CH3C(CH)OH adsorbed on the Mo(110) surface | rev-vdW-DF2 | O–H bond distance in the adsorbate 0.98 Å
Ta(CH3OH)(NH) adsorbed on the N-terminated (10-11) surface of ε-TaN | rev-vdW-DF2 | O–H bond distance in the adsorbate 1.00 Å | Ta–N bond distance in the adsorbate 2.01 Å | N–H bond distance in the adsorbate 1.03 Å